DFT results

Compound & Functional & Remark & Electron barrier [eV] & Hole barrier [eV] \\
\hline
TaSi$_{2}$/GaP (001) Schottky junction & r²SCAN with HSE06 band edges & this method failed a lab check: a barrier's change between two contacts on one III–V crystal; this method failed a lab check: a barrier's change between two nitrides or other such compounds on Si or Ge & 1.32 & 0.911 \\
MgCl$_{2}$ (0001) (P-3m1) with an In (101) (I4/mmm) overlayer & r²SCAN+rVV10 with HSE06 band edges & this method failed a lab check: a barrier's change between two metals on one substrate & 1.69 & 5.31 \\
CdF$_{2}$ (110) (Fm-3m) with a Ta$_{2}$N (10-10) (P-31m) overlayer & r²SCAN+rVV10 with HSE06 band edges & this method failed a lab check: a barrier's change between two metals on one substrate & 0.0671 & 5.16 \\
NiSb/ZnTe (001) Schottky junction & r²SCAN with HSE06 band edges & this method failed a lab check: a barrier's change between two contacts on one III–V crystal; this method failed a lab check: a barrier's change between two nitrides or other such compounds on Si or Ge & 1.45 & 0.514 \\
SrHfO$_{3}$ (001) (Pnma) with a BaMoO$_{3}$ (110) (Pm-3m) overlayer, fit 3 & r²SCAN+rVV10 with HSE06 band edges & this method failed a lab check: a barrier's change between two metals on one substrate & 2.01 & 3.73 \\
GeO$_{2}$ (10-11) (P3$_{1}$21) with a Cu (110) (Fm-3m) overlayer & r²SCAN+rVV10 with HSE06 band edges & this method failed a lab check: a barrier's change between two metals on one substrate & 1.34 & 4.09 \\
Im-3m W(110) on I-42d CuAlTe2(001), fit 2 & r²SCAN+rVV10 with HSE06 band edges & this method failed a lab check: a barrier's change between two metals on one substrate & 1.76 & 0.349 \\
ZnAl$_{2}$O$_{4}$ (110) (Fd-3m) with a Fe (110) (Im-3m) overlayer, fit 2 & r²SCAN+rVV10 with HSE06 band edges & this method failed a lab check: a barrier's change between two metals on one substrate & 2.33 & 3.71 \\
Fm-3m Al(111) on Fm-3m CaF2(111), fit 2 & r²SCAN+rVV10 with HSE06 band edges & this method failed a lab check: a barrier's change between two metals on one substrate & 2.69 & 6.80 \\
NaBr (100) (Fm-3m) with a FeCo (110) (Pm-3m) overlayer & r²SCAN+rVV10 with HSE06 band edges & this method failed a lab check: a barrier's change between two metals on one substrate & 1.85 & 3.49 \\
CaF$_{2}$ (110) (Fm-3m) with a SrHg (110) (Pm-3m) overlayer & r²SCAN+rVV10 with HSE06 band edges & this method failed a lab check: a barrier's change between two metals on one substrate & 1.93 & 7.56 \\
P63/mmc Ti(0001) on Pnma Sb2S3(101) & r²SCAN+rVV10 with HSE06 band edges & this method failed a lab check: a barrier's change between two metals on one substrate & 0.829 & 0.956 \\
R-3m PtCoO2(0001) on P-1 Mg2V2O7(010) & r²SCAN+rVV10 with HSE06 band edges & this method failed a lab check: a barrier's change between two metals on one substrate & 0.848 & 3.37 \\
C (110) (Fd-3m) with a NbAs$_{2}$ (20-1) (C2/m) overlayer & r²SCAN+rVV10 with HSE06 band edges & this method failed a lab check: a barrier's change between two metals on one substrate & 4.00 & 1.30 \\
La/BP (001) Schottky junction & r²SCAN with HSE06 band edges & this method failed a lab check: a barrier's change between two contacts on one III–V crystal; this method failed a lab check: a barrier's change between two nitrides or other such compounds on Si or Ge & 0.831 & 1.12 \\
Ir2Si on Ge(110) & r²SCAN with HSE06 band edges & - & 0.664 & -0.0109 \\